First-principles data

At the the RPA on a reaction (on r²SCAN's orbitals) level, D022 TaNi3 in I4/mmm shows a RPA-calculated energy liberated on incorporation of N2 of 2.55 eV per molecule.
At the the RPA on a reaction (on r²SCAN's orbitals) level, CaRh3B2 in P6/mmm shows a RPA-calculated energy liberated on incorporation of N2 of 2.60 eV per molecule.
At the the RPA on a reaction (on r²SCAN's orbitals, with some energies from r²SCAN) level, LaNi4Ga in P-6m2 (remark: from its rivals) shows a RPA-calculated energy liberated on incorporation of N2 of 3.14 eV per molecule.